{"formula": "La2SnSe", "sg": "#166", "xc": "r2SCAN+rVV10", "crystallographic density Dx [g cm⁻³]": 6.17, "E_compound − E_competing phases [meV/atom]": 43, "cohesive energy [eV/atom]": 5.23, "D(EF) [per eV per atom]": 0.30}
{"formula": "Hf2N", "sg": "#136", "xc": "r²SCAN", "crystallographic density Dx [g cm⁻³]": 13.40, "E_compound − E_competing phases [meV/atom]": 10, "cohesive energy [eV/atom]": 7.25, "D(EF) [per eV per atom]": 0.40}
{"formula": "La2AlGe6", "sg": "P-3m1", "case": "no spin", "xc": "r²SCAN", "crystallographic density Dx [g cm⁻³]": 6.41, "cohesive energy [eV/atom]": 4.24, "D(EF) [per eV per atom]": 0.468}
{"formula": "zincblende GaBi", "xc": "r2SCAN+rVV10", "crystallographic density Dx [g cm⁻³]": 7.34, "E_compound − E_competing phases [meV/atom]": 5, "cohesive energy [eV/atom]": 2.78, "D(EF) [per eV per atom]": 0.05}